Computed values

compound	space group	system	functional	remark	substitution energy E_sub [eV]
In3GaSe3S	#156	point defect Ge(Ga), 1-in-4 replacement	rVV10	-	1.19
YAl2Ge2	P-3m1	Ga substituting for Ge, 1 in 12	PET-MAD-S 1.6 (machine-learned potential)	-	-0.07
MoFePt2Sn2	#160	point defect Au(Pt) (next to 3 Fe, 1 Mo and 4 Sn), 1-in-8 replacement	GGA-PBE	-	1.31
In2AlAsSb2	#156	point defect Ge(In) (next to 1 As and 3 Sb), (0001) biaxial strain ε∥ = +2% (ordered-cell indexing), 1 of 8 sublattice sites	r²SCAN	doubtful: it includes the strain energy of another functional's geometry	1.12
YSc2Ga2N5	#166	point defect Al(Ga), 1-in-6 replacement	GGA-PBE	doubtful: it includes the strain energy of another functional's geometry	-2.07
YSc5In2N8	#160	point defect S(N) (site 7 of 8), 1-in-24 replacement	optB88-vdW	doubtful: it includes the strain energy of another functional's geometry	0.97
GaZnInO4	#160	point defect P(O) (next to 1 Ga and 3 In), 1-in-16 replacement	r2SCAN+D3(BJ)	-	6.97
Cd3Hg3Se2Te4	#156	point defect In(Cd) (next to 3 Se and 1 Te), 1-in-9 replacement	PW91	doubtful: it includes the strain energy of another functional's geometry	0.47
CsCl-type SiCo	#221	point defect Pt(Co), 1-in-16 replacement	r²SCAN	doubtful: it includes the strain energy of another functional's geometry	1.54
Y2ScInN4	#119	point defect Si(N) (next to 1 In, 2 Sc and 3 Y), 1-in-16 replacement	MACE-MPA-0+D3(BJ) (machine-learned potential)	-	4.73
W2MoGeSi5	#1	point defect Pb(Ge), 1-in-4 replacement	GGA-PBE	doubtful: it includes the strain energy of another functional's geometry	3.33
pyrite-type PtSb2	Pa-3	Si substituting for Sb, 1 in 32	r²SCAN	-	0.57
LaYAl2O6	#155	point defect Ba(Y), 1-in-4 replacement	MACE-MPA-0 (machine-learned potential)	-	3.35
SnGe2Sb2Te6	#8	point defect Ga(Ge) (site 1 of 2), 1-in-6 replacement	PET-MAD-S 1.6 (machine-learned potential)	doubtful: it includes the strain energy of another functional's geometry	-0.35
In5Al3P4As4	#1	point defect Cd(In) (site 2 of 5), 1-in-10 replacement	PET-OMat-S (machine-learned potential)	-	0.59
CuO	#131	point defect N(O), 1-in-16 replacement	r²SCAN	-	2.66